Calculated properties

Compound & Case & Method & Remark & Migration barrier [eV] & Migration volume (positive if pressure raises the barrier) [Å³] \\
\hline
bixbyite Sc$_2$O$_3$ & Ti$_{\mathrm{i}}$ migration, path: the lowest for long-range travel, charge +2 & r2SCAN meta-GGA & not checked against measurements & 2.13 & 2.4 \\